First-principles data

Calculations on Fe3Ni4Ga (I4/mmm) with r2SCAN meta-GGA yield a G of 79 GPa and a modulus of elasticity of 208 GPa.
Calculations on TaPt₃ (Pmmn, No. 59) with r2SCAN meta-GGA yield a G of 97 GPa and a modulus of elasticity of 260 GPa.
With DFT (PBEsol), we obtain for TiV₂ (I4/mmm, No. 139) a G of 39 GPa and a modulus of elasticity of 107 GPa.
Calculations on CsUBr₆ (R-3, No. 148) with r2SCAN+rVV10 yield a G of 7 GPa and a modulus of elasticity of 19 GPa.
Calculations on MgFeGaO₄ (P4₁22, No. 91) with r2SCAN meta-GGA yield a G of 94 GPa and a modulus of elasticity of 241 GPa.
With r2SCAN+rVV10, we obtain for MgZnS2 (I-42d) a G of 26 GPa and a modulus of elasticity of 70 GPa.
Calculations on KTl₄Se₂I (I4/mcm, No. 140) with r2SCAN+rVV10 yield a G of 12 GPa and a modulus of elasticity of 31 GPa.
Calculations on Sr16IrV7O32 (P4/mmm) with r2SCAN+U yield a G of 80 GPa and a modulus of elasticity of 201 GPa.
With r2SCAN meta-GGA, we obtain for TaPd₂Cu (Pmmn, No. 59) a G of 74 GPa and a modulus of elasticity of 198 GPa.
With DFT (PBEsol), we obtain for Hf₂Ge (I4/mcm, No. 140) a G of 99 GPa and a modulus of elasticity of 241 GPa.
Calculations on Y₃GaTe₂ (C2/m, No. 12) with r2SCAN+rVV10 yield a G of 36 GPa and a modulus of elasticity of 90 GPa.
Calculations on BaCaTi₂O₆ (Amm2, No. 38) with r2SCAN meta-GGA yield a G of 59 GPa and a modulus of elasticity of 148 GPa.